Computed values

## CdAs2O6 in P-31m, (11-20) surface, 7.3 Å film
AM05 results
remark: doubtful: it includes the strain energy of another functional's geometry
surface energy γ: 1.1 J m-2

## CuAl in No. 166
AM05 results
DOS within ~0.2 eV of EF: 0.321 states/eV per atom
average band velocity magnitude at EF: 9.372 10⁵ m/s

## Ni2Co (0001) surface in No. 164, film 12.0 angstroms in thickness
PBEsol results
surface energy γ: 2.2 J m-2

## WTaSe4 in No. 187, substitutional niobium on the tungsten site (Nb_W), 1 out of 4
PBE+D3(BJ) results
remark: doubtful
DOS within ~0.4 eV of EF: 0.498 states/eV per atom

## 6H-cadmium iodide in No. 156, two-dimensional crystal, layer count 3
r²SCAN+D4 results
EA: 3.8 eV

## SnZrSrBaO6 in No. 216
PBE results
remark: doubtful: the cell and its end members may not have kept one structure
excess enthalpy over a mechanical mixture of Fm-3m Ba2ZrSnO6 and Fm-3m Sr2ZrSnO6: 3.399 meV/atom

## ordered InTe0.25Se0.25S0.5 in No. 8, two-dimensional crystal, layer count 2
PBE0@PBE results
remark: doubtful
EA: 4.2 eV

## Ge3Si in P3m1, (11-20) surface, 7.9 Å film, hydrogen-capped
PBE results
theoretical Eg: 1.5 eV